RPBE on rescaled rev-vdW-DF2 geometries gives Al/Ru-terminated RuAl(110) with one Al atom 2.1 Å below the surface replaced by Ir (remark: the same calculation in rev-vdW-DF2 missed its lab check on pure metals) a substitution energy (Ir taken from solid Ir, Al returned to solid Al) of 1.93 eV and a segregation energy (from the like site 4.2 Å deep, negative if this site is favored) of -0.06 eV. rev-vdW-DF2 predicts that In in place of one Ni atom 5.2 Å below the ferromagnetic Ni(100) surface (remark: this method missed its lab check on pure metals) has a substitution energy (In taken from gaseous InH3 minus 3/2 H2, Ni returned to ferromagnetic solid Ni) of -1.84 eV.